{"formula": "KGeTe₃", "sg": "P-1, #2", "case": "substitutional strontium impurity at the potassium site (SrK), 1 of 6 replaced", "xc": "r2SCAN+SOC", "remark": "doubtful: it includes the strain energy of another functional's geometry", "substitution energy [eV]": -0.87}